Computed values

- V₂Sb₂₄O₄₁ (space group P222): DFT (r2SCAN) average volume per atom 15.2 Å3/atom
- Na₄Ge₂Te₅ (space group P1̄): DFT (r2SCAN) calculated lowest direct bandgap 1.35 eV
- Fe3Al13 (space group R3c), (10-11) surface, no spin: DFT (r2SCAN) surface formation energy 1.39 J/m2
- defect chalcopyrite CdAl2Te4 (space group I-4): r²SCAN+rVV10 ρ_calc 4.97 g/cc, energy relative to the most stable decomposition products -26 meV/atom, crystal binding energy relative to isolated atoms 3.25 eV per atom [measured: density = 5.1 g/cm³ (defect chalcopyrite (uncertain))]
- InSiSe₃ (space group P3̄1m): Boltzmann equation in r²SCAN+rVV10 ratio of coherence conductivity κ_c to total lattice thermal conductivity κ_L at 300 K (BTE with the r2SCAN functional) 3.58 %, anisotropy factor κ_lat(max)/κ_lat(min) at T = 300 K from the BTE with the r2SCAN meta-GGA 2.76, r2SCAN BTE phonon thermal conductivity κ_ph in the direction of poorest heat conduction at 300 K 1.54 W/(m·K), mean relative phonon linewidth at 300 K (BTE, r2SCAN) 1.78 %, orientation-averaged phonon thermal conductivity at 300 K from r²SCAN Boltzmann transport calculations 3.35 W/(m·K)
- FeMn₇ (space group Fm3̄m): r²SCAN+DMFT at 600 K with a fixed double counting, paramagnetic, with an assumed rate for phonons DMFT resistivity at 600 K 110 μΩ·cm, thermopower at 600 K from DMFT 1 uV/K
- Sn₂BeMgAs₄ (space group I4̄): AMSET without the carriers' screening of phonons (r²SCAN's bands fitted to HSE06's, with spin-orbit coupling) S (AMSET, n_e = 10¹⁹ cm⁻³, T = 900 K) -345 uV/K, inverse electron lifetime due to polar phonons in the impurity-free crystal at 900 K 47.3 per ps, polar optical phonon (POP) fraction of intrinsic electron scattering at 900 K 89 %
- Sn₂CdMgP₄ (space group I4̄): HSEsol average volume per atom 24.6 Å3/atom
- K2SnSe3 (space group P-1): phonons at Γ and the response to a field (r²SCAN+rVV10) static permittivity entered in the AMSET transport calculation 7.6, polar phonon effective energy ħω_eff 19 meV
- pyrochlore Nb₂Ca₂O₇ (211) surface: DFT (r2SCAN) surface formation energy 1.33 J/m2
- Ta₂TmN₄ (space group Cmcm): r²SCAN, Reuss's bound at 300 K bulk modulus in the Reuss approximation at T = 300 K from the r2SCAN meta-GGA 264.9 GPa
- Ni₂KSe₂ (space group I4/mmm): revTPSS E_f -0.48 eV per atom
- Zn₃Ag₄ (107) surface (space group I4/mmm): DFT (r2SCAN) surface formation energy 0.94 J/m2
- RbNaTa2O6 (space group Amm2): r²SCAN+rVV10 ρ_calc 7.45 g/cc, energy relative to the most stable decomposition products 16 meV/atom, crystal binding energy relative to isolated atoms 6.45 eV per atom
- CdCN₂ (space group R3̄m): hybrid DFT (HSE06) calculated lowest direct bandgap 3.68 eV
- Sn₂Au₂Ba (100) surface (space group P4/nmm): DFT (r2SCAN) WF 3.77 eV
- Al₅As₃Se₂S (space group Pmm2), carriers: both: PBEsol, with the gap widened to HSE06's high-frequency dielectric constant with the band gap corrected to the HSE06 value 6.4, static dielectric constant with the band gap corrected to the HSE06 value 9.1
- Mn₄MgO₈ (space group P1̄): r²SCAN+U MFP above which phonons contribute half of κ_L at 300 K from the Boltzmann transport equation with r²SCAN+U 34.2 nm, four-phonon contribution to the total scattering rate of heat-carrying phonons at 300 K (BTE, r2SCAN+U) 3.0 %
- Fe2CoAl (space group P4/nmm), (100) surface: DFT (r2SCAN) surface formation energy 2.34 J/m2
- PdSeS (space group P212121): phonons at Γ and the response to a field (r²SCAN+rVV10) static permittivity entered in the AMSET transport calculation 14.0, polar phonon effective energy ħω_eff 15 meV
- Y₃S₄ (space group Cmmm): DFT (r2SCAN) shear modulus μ 45 GPa, Young's modulus E 110 GPa
- Zn₂Mg₄La (space group P4₂/mnm): r²SCAN, for the best-conducting or the mean polarisation lowest plasmon energy (best-conducting or mean polarization) 11.42 eV
- Cd₃Mg₂Se₅ (space group Cmc2₁): r²SCAN+rVV10 average volume per atom 27.4 Å3/atom
- InZnAgSe₃ (space group Cm): Boltzmann equation in r²SCAN+rVV10 ratio of coherence conductivity κ_c to total lattice thermal conductivity κ_L at 300 K (BTE with the r2SCAN functional) 7.74 %, anisotropy factor κ_lat(max)/κ_lat(min) at T = 300 K from the BTE with the r2SCAN meta-GGA 1.26, r2SCAN BTE phonon thermal conductivity κ_ph in the direction of poorest heat conduction at 300 K 1.26 W/(m·K), mean relative phonon linewidth at 300 K (BTE, r2SCAN) 4.64 %, orientation-averaged phonon thermal conductivity at 300 K from r²SCAN Boltzmann transport calculations 1.38 W/(m·K)